First-principles data

Calculations on Mo on Ni's site in amorphous Ni50Ta50 (mean over sites) with RPBE on r2SCAN geometries (remark: not checked against measurements; a learned potential made the glass; only 1 site gave a value; sites were chosen for an easy hop of the host's atom) yield a barrier to hop into a neighbouring Ni vacancy of 2.05 eV.

With PBEsol on r2SCAN geometries, we obtain for W on Ni's site in amorphous Ni50Ta50 (mean over sites) (remark: not checked against measurements; a learned potential made the glass; only 1 site gave a value; sites were chosen for an easy hop of the host's atom) a barrier to hop into a neighbouring Ni vacancy of 2.58 eV.